Computed values

Ti3Pt (space group Pm-3n), +2% biaxial strain in the (111) plane, other dimensions held by DFT (PBEsol) → density of states within about 0.2 eV of the Fermi level 1.278 states/eV per atom, energy relative to the unstrained cell 13.90 meV/atom, mean in-plane stress, positive in tension 6.836 GPa
Pt$_{2}$Nb (space group No. 71), +0.8% biaxial strain in the (001) plane by rVV10 → density of states within about 0.2 eV of the Fermi level 0.628 states/eV per atom, mean Fermi velocity 5.543 10⁵ m/s, energy relative to the unstrained cell 2.679 meV/atom, mean in-plane stress, positive in tension 3.276 GPa
GaCu$_{2}$Zn$_{4}$ (space group No. 139), on the lattice of Au4Cu2Ga by r2SCAN-L → density of states within about 0.2 eV of the Fermi level 0.305 states/eV per atom
ScY3Ag2 (space group P4/mmm), on the lattice of LaY3Ag2 by DFT (r2SCAN) → density of states within about 0.2 eV of the Fermi level 1.204 states/eV per atom, Drude plasma energy (mean over directions) 3.381 eV, Drude plasma energy (in the basal plane) 3.864 eV, resistivity times mean free path, ρλ (mean over directions) 14.46 10⁻¹⁶ Ω m², resistivity times mean free path, ρλ (in the basal plane) 11.33 10⁻¹⁶ Ω m², resistivity times mean free path, ρλ (along c) 32.33 10⁻¹⁶ Ω m²
Mg6AlGa (space group P4/mmm), on the lattice of Mg6AlSn by HSE12 → density of states within about 0.2 eV of the Fermi level 0.338 states/eV per atom
MoTaV2Ge2 (space group #99) by DFT (r2SCAN) → density of states within about 0.2 eV of the Fermi level 0.690 states/eV per atom, Drude plasma energy (mean over directions) 3.867 eV, Drude plasma energy (in the basal plane) 4.188 eV, Drude plasma energy (along c) 3.127 eV, resistivity times mean free path, ρλ (mean over directions) 11.02 10⁻¹⁶ Ω m², resistivity times mean free path, ρλ (in the basal plane) 9.759 10⁻¹⁶ Ω m²
Lu$_{4}$P$_{3}$Sb (space group No. 65) by DFT (PBEsol) → density of states within about 0.2 eV of the Fermi level 0.135 states/eV per atom, shear modulus (Hill average) 59.22 GPa, Young's modulus (Hill average) 144.8 GPa, Poisson's ratio (Hill average) 0.223, longitudinal speed of sound in a polycrystal 4.367 km/s, transverse speed of sound in a polycrystal 2.608 km/s
Cu$_{3}$Co$_{2}$Ti$_{3}$ (space group No. 189) by SG4 → density of states within about 0.2 eV of the Fermi level 0.653 states/eV per atom